Calculated properties

Task: estimate the PET-OMAD-S (machine-learned potential) result for Zr6AlSn (P4/mmm).
Answer: enthalpy of formation -0.39 eV/atom

Task: estimate the AM05 result for Rb2HfF6 (Fm-3m).
Answer: calculated minimum direct energy gap 7.154 eV

Task: estimate the SevenNet-l3i5 (machine-learned potential) result for Lu3S4 (C2/m).
Answer: Voigt–Reuss–Hill shear modulus 31.46 GPa, VRH Young's modulus 80.54 GPa, ω_max(Γ) of the simulation cell 329.8 1/cm, Poisson's ratio (Hill) 0.280, longitudinal wave speed cL in a polycrystal 3.898 km/s and transverse sound velocity vt of the polycrystalline aggregate 2.155 km/s

Q: What does HSE06 hybrid DFT give for HAlS2 (R3m)?
A: The calculated bandgap is 3.95 eV.